First-principles data

compound; theory; remark; low-frequency dielectric constant
amorphous Hf71Sc29 oxide; DFT (r2SCAN); a learned potential made the glass; 21.2
non-crystalline Ta2O5-SiO2-HfO2-ZrO2 (molar ratio 37.9:40:13.8:8.3); DFT (r2SCAN); a learned potential made the glass; 12.0